At the r2SCAN+U level, Ba2Sr2Fe4O11 (Cmmm, no. 65) shows an avg. Bader vol. (Ba) of 20.6 Å^3, an avg. Bader vol. (Sr) of 15.5 Å^3, an avg. Bader vol. (Fe) of 8.0 Å^3 and an avg. Bader vol. (O) of 12.6 Å^3.

At the r2SCAN level, ZrPd4Sn (Cmmm) shows an avg. Bader vol. (Zr) of 12.9 Å^3, an avg. Bader vol. (Pd) of 17.7 Å^3 and an avg. Bader vol. (Sn) of 16.7 Å^3.

At the r2SCAN level, V6ZnAl (Amm2, no. 38) shows an avg. Bader vol. (V) of 13.4 Å^3, an avg. Bader vol. (Zn) of 16.1 Å^3 and an avg. Bader vol. (Al) of 15.2 Å^3.

At the r2SCAN level, HfRhGe (P-62m, no. 189) shows an avg. Bader vol. (Hf) of 13.6 Å^3, an avg. Bader vol. (Rh) of 18.5 Å^3 and an avg. Bader vol. (Ge) of 16.8 Å^3.

According to r2SCAN, La7Pd2S2 (Imm2) has an avg. Bader vol. (La) of 28.0 Å^3, an avg. Bader vol. (Pd) of 31.9 Å^3 and an avg. Bader vol. (S) of 27.9 Å^3.

At the r2SCAN+U level, Mg6ZnCrO8 (P4/mmm) shows an avg. Bader vol. (Mg) of 4.5 Å^3, an avg. Bader vol. (Zn) of 8.6 Å^3, an avg. Bader vol. (Cr) of 9.0 Å^3 and an avg. Bader vol. (O) of 13.5 Å^3.

According to r2SCAN, CaSc2In9 (P4/mmm, no. 123) has an avg. Bader vol. (Ca) of 14.2 Å^3, an avg. Bader vol. (Sc) of 13.5 Å^3 and an avg. Bader vol. (In) of 26.9 Å^3.

At the r2SCAN+rVV10 level, Gd4Sb3 (I-43d, no. 220) shows an avg. Bader vol. (Gd) of 20.6 Å^3 and an avg. Bader vol. (Sb) of 38.8 Å^3.

According to r2SCAN, VGeSi (P3212) has an avg. Bader vol. (V) of 10.1 Å^3, an avg. Bader vol. (Ge) of 15.5 Å^3 and an avg. Bader vol. (Si) of 14.7 Å^3.

According to r2SCAN, La3Ga8Al3 (Immm, no. 71) has an avg. Bader vol. (La) of 22.6 Å^3, an avg. Bader vol. (Ga) of 20.9 Å^3 and an avg. Bader vol. (Al) of 16.6 Å^3.

At the r2SCAN level, Mn3Ge5 (P-4n2, no. 118) shows an avg. Bader vol. (Mn) of 11.6 Å^3 and an avg. Bader vol. (Ge) of 17.1 Å^3.

At the r2SCAN level, Pd3Cu4Ag (I4/mmm, no. 139) shows an avg. Bader vol. (Pd) of 15.9 Å^3, an avg. Bader vol. (Cu) of 11.2 Å^3 and an avg. Bader vol. (Ag) of 15.4 Å^3.

According to r2SCAN+rVV10, Ba2Ni2Rh (R-3m, no. 166) has an avg. Bader vol. (Ba) of 41.4 Å^3, an avg. Bader vol. (Ni) of 15.5 Å^3 and an avg. Bader vol. (Rh) of 22.8 Å^3.

According to r2SCAN+U, BaYCoMnO5 (Cm, no. 8) has an avg. Bader vol. (Ba) of 21.9 Å^3, an avg. Bader vol. (Y) of 12.0 Å^3, an avg. Bader vol. (Co) of 9.4 Å^3, an avg. Bader vol. (Mn) of 9.2 Å^3 and an avg. Bader vol. (O) of 12.6 Å^3.

At the r2SCAN level, Sr2MgZn3Si4 (P-4m2, no. 115) shows an avg. Bader vol. (Sr) of 18.5 Å^3, an avg. Bader vol. (Mg) of 6.3 Å^3, an avg. Bader vol. (Zn) of 17.1 Å^3 and an avg. Bader vol. (Si) of 26.0 Å^3.

At the r2SCAN+rVV10 level, AgSn2SbTe4 (P2/m, no. 10) shows an avg. Bader vol. (Ag) of 21.1 Å^3, an avg. Bader vol. (Sn) of 25.1 Å^3, an avg. Bader vol. (Sb) of 26.2 Å^3 and an avg. Bader vol. (Te) of 34.6 Å^3.